Calculations on LaNi3 in R-3m with r2SCAN yield an energy of formation of -0.24 eV/atom.
With r2SCAN+U+rVV10, we obtain for C2H7FeO8P in P21/c an energy of formation of -1.27 eV/atom.
Calculations on Na3H2F in P-3m1 with r2SCAN yield an energy of formation of -1.17 eV/atom.
With r2SCAN+rVV10, we obtain for RbMnUTe5 in Pmma an energy of formation of -0.80 eV/atom.
With r2SCAN, we obtain for HfMnIn5 in P4/mmm an energy of formation of -0.07 eV/atom.
With r2SCAN, we obtain for Mg4MnPd15 in P4/mmm an energy of formation of -0.44 eV/atom.
Calculations on La2Ni in C2/m with r2SCAN yield an energy of formation of -0.19 eV/atom.
With r2SCAN+rVV10, we obtain for KBaAg2Te4 in I4mm an energy of formation of -0.87 eV/atom.
With r2SCAN+U, we obtain for Li4Mn3Sn(PO4)4 in Pm an energy of formation of -2.43 eV/atom.
Calculations on PaSc2Fe2 in Immm with r2SCAN yield an energy of formation of -0.04 eV/atom.
With r2SCAN, we obtain for SrCrMnP2 in I-4m2 an energy of formation of -0.91 eV/atom.
Calculations on C14H26N2O8 in C2 with r2SCAN+rVV10 yield an energy of formation of -0.49 eV/atom.
With r2SCAN, we obtain for Cr3Ni2Rh6 in P-1 an energy of formation of -0.05 eV/atom.
Calculations on filled skutterudite ThOs4P12 with r2SCAN yield an energy of formation of -0.73 eV/atom.
Calculations on ZnCoSi2O6 in Pbca with r2SCAN+U yield an energy of formation of -2.46 eV/atom.
With r2SCAN, we obtain for Mg3Ge6P8 in P4332 an energy of formation of -0.28 eV/atom.
Calculations on TiVMnN in I4mm with r2SCAN yield an energy of formation of -0.99 eV/atom.
Calculations on MgNi2In2 in P-3m1 with r2SCAN yield an energy of formation of -0.21 eV/atom.
Calculations on Ca5Ag4Ge in P4/mmm with r2SCAN yield an energy of formation of -0.35 eV/atom.
With r2SCAN, we obtain for RaZnPH in P3m1 an energy of formation of -0.73 eV/atom.
Calculations on CaScP in I4/mmm with r2SCAN yield an energy of formation of -1.11 eV/atom.
With r2SCAN, we obtain for Sr2GdCu2NbO8 in I4/mcm an energy of formation of -2.60 eV/atom.
With r2SCAN, we obtain for Sr2CuAu6Al in C2/m an energy of formation of -0.52 eV/atom.
With r2SCAN, we obtain for Mg2Ir4In2B in I4/mmm an energy of formation of -0.38 eV/atom.